{"formula": "aminated monoclinic HfO2(001), with 3.8 bridging NH2 and 3.8 bridging OH per nm²", "case": "surface Hf atom (bonded to 6 O and N, and to F of the adsorbate; 1.6 Å below the adsorbate-free surface's top heavy atom) beside intact adsorbed MoF6, coverage 0.95 per nm²", "xc": "PBEsol ΔSCF on r2SCAN+rVV10 geometries", "remark": "its lab check passed, but had no case like this; the surface is metastable, as it has a lower form; its calibration, in a metal, may not carry over; at best metastable, as a reacted form is lower; less sure for a transition metal in a compound", "Hf 4f7/2 binding energy (referenced to the vacuum level of the adsorbate-free surface, calibrated to one measured line) [eV]": 20.78}